First-principles data

[Fe(NH₃)₅(H₂O)]²⁺ dissolved in water, octahedrally coordinated, four unpaired electrons, S = 2 by B3LYP-D4/C-PCM with no outer waters -> shortest bond length from Fe to ammonia 2.217 Å, longest bond length from Fe to ammonia 2.229 Å, Fe–O(water) bond distance 2.297 angstrom